First-principles data

Calculations on the reaction O-H* + HfCl4 → O-HfCl3* + HCl at a full inhibitor layer of butanethiol (bound by BuSH → C4H9S* + H*; 0.7 per nm²) on amorphous SiO2 after drying, with exposed, strained Si and a free OH coverage of 1.4 per nm² (1.45 nm² periodic slab, gas held at 10 Pa) with transition-state theory on r2SCAN+rVV10 (remark: not checked against measurements; one patch of a glass that a learned potential made; the slab has a lower form; with estimated vibrations) yield a log₁₀ of the net reaction rate per surface site (s⁻¹) at 150 °C, side reactions ignored of 3.0, a log₁₀ of the net reaction rate per surface site (s⁻¹) at 250 °C, side reactions ignored of 2.4 and a log₁₀ of the net reaction rate per surface site (s⁻¹) at 350 °C, side reactions ignored of 1.9.